DFT results

Calculations on the (10-10) surface of LaPtIn (space group P-62m) (6.7 Å film) with r2SCAN+SOC (remark: doubtful: it includes the strain energy of another functional's geometry) yield a surface energy of 1.17 J/m2.
Calculations on a (11-20)-oriented CuPt-ordered AlGaAs2 surface (film 8.0 angstroms in thickness) with revPBE+D3(BJ) (remark: doubtful: it includes the strain energy of another functional's geometry) yield a surface energy of 1.05 J/m2.
With r2SCAN+D3(BJ), we obtain for a (111)-oriented Rh3Hf surface (space group Pm-3m) (film 11.2 angstroms in thickness) a surface energy of 2.78 J/m2.
Calculations on a (100)-oriented TaTi surface (space group Cmmm) (film 9.7 angstroms in thickness) with PBE (remark: doubtful: it includes the strain energy of another functional's geometry) yield a surface energy of 2.00 J/m2.
As measured, Al2O3 (phase not stated) has a mean surface energy of 0.905 J/m² (polycrystal). Calculations on a (100)-oriented theta-Al2O3 surface (film 17.4 angstroms in thickness) with PET-OMAD-S (machine-learned potential) yield a surface energy of 0.73 J/m2.
With PET-MAD-S 1.6 (machine-learned potential), we obtain for a (110)-oriented fluorite-type CoSi2 surface (film 3.8 angstroms in thickness) a surface energy of 1.80 J/m2.
When Fe (δ, Im-3m) is measured, the mean surface energy is 2.08 J/m² (solid at melting point). With WC, we obtain for the (001) surface of Fe (space group Fm-3m) (7.3 Å film) (remark: doubtful: it includes the strain energy of another functional's geometry) a surface energy of 3.20 J/m2.
With PBE+D3(BJ), we obtain for a (010)-oriented orthorhombic CdP2 surface (film 8.2 angstroms in thickness) (remark: doubtful: it includes the strain energy of another functional's geometry) a surface energy of 0.90 J/m2.
Calculations on a (010)-oriented Nb2TaN3 surface (space group Amm2) (film 5.9 angstroms in thickness) with PET-OMat-S (machine-learned potential) yield a surface energy of 2.64 J/m2.
Calculations on a (11-20)-oriented AlGaPSb surface (space group R3m) (film 8.3 angstroms in thickness) with LDA (remark: doubtful: it includes the strain energy of another functional's geometry) yield a surface energy of 0.66 J/m2.
Calculations on the (100) surface of BaTe3 (space group P-421m) (15.8 Å film) with PBE (remark: doubtful: it includes the strain energy of another functional's geometry) yield a surface energy of 0.15 J/m2.
With EAM (force field), we obtain for a (001)-oriented Al4Ni3 surface (space group C2/m) (film 4.6 angstroms in thickness) a surface energy of 1.42 J/m2.
With PET-OMat-S (machine-learned potential), we obtain for a (10-11)-oriented AgAu surface (space group R-3m) (film 5.0 angstroms in thickness) a surface energy of 0.78 J/m2.
Experiment gives Y2O3 (cubic, Ia-3) a mean surface energy of 1.66 J/m² (surface enthalpy). Calculations on a (11-20)-oriented hexagonal Y2O3 surface (space group P-3m1) (film 5.5 angstroms in thickness) with WC (remark: doubtful: it includes the strain energy of another functional's geometry) yield a surface energy of 1.62 J/m2.
Calculations on a (100)-oriented TiHfO4 surface (space group C2/m) (film 5.0 angstroms in thickness) with PET-OMAD-S (machine-learned potential) yield a surface energy of 1.26 J/m2.
Calculations on a (110)-oriented AlAs surface (film 10.1 angstroms in thickness) with PBEsol+D3 (remark: doubtful: it includes the strain energy of another functional's geometry) yield a surface energy of 1.00 J/m2.
Calculations on a (110)-oriented chalcopyrite BeSiAs2 surface (space group I-42d) (film 7.5 angstroms in thickness) with LAK (remark: doubtful: it includes the strain energy of another functional's geometry) yield a surface energy of 1.01 J/m2.
In the lab, Al (fcc, Fm-3m) shows a mean surface energy of 1.1 J/m². Calculations on the (10-10) surface of hcp Al (space group P63/mmc) (4.9 Å film) with MS2 (remark: doubtful: it includes the strain energy of another functional's geometry) yield a surface energy of 0.86 J/m2.
Calculations on a (11-20)-oriented Pb2SSe surface (space group R-3m) (film 8.6 angstroms in thickness) with PBEsol (remark: doubtful: it includes the strain energy of another functional's geometry) yield a surface energy of 0.36 J/m2.
Calculations on the (001) surface of W2C (space group Pbcn) (5.2 Å film) with PBEsol yield a surface energy of 3.49 J/m2.
With LDA, we obtain for a (11-20)-oriented CrMo2WN4 surface (space group P-3m1) (film 7.0 angstroms in thickness) (remark: doubtful) a surface energy of 2.87 J/m2.
With r2SCAN, we obtain for a (100)-oriented Bi2MnCa surface (space group P4/nmm) (film 4.5 angstroms in thickness) (remark: not the ground state; doubtful: it includes the strain energy of another functional's geometry) a surface energy of 0.44 J/m2.
Calculations on a (010)-oriented Ta2O5 surface (space group Cmmm) (film 6.5 angstroms in thickness) with revPBE (remark: doubtful: it includes the strain energy of another functional's geometry) yield a surface energy of 0.40 J/m2.
With PET-MAD-S 1.6 (machine-learned potential), we obtain for a (11-20)-oriented PdBi surface (space group P6_3/mmc) (film 8.6 angstroms in thickness) a surface energy of 0.79 J/m2.